Simulation summary

Task: estimate the r²SCAN result for Ag at the Rh/TiN coincidence phase boundary with (111) planes facing each other and Ti-terminated TiN (A = 1.00 nm² per solute, coincidence lattice of 16:13 surface meshes, azimuthal rotation 13.9°, TiN strained by -0.4% and -0.4%) (remark: not checked against measurements; an idealized interface, with no sites tried inside the TiN; the conductor would break within itself first).
Answer: E_seg,FS (solute, bulk Rh substitutional site to TiN fracture surface, negative if bound) -1.24 eV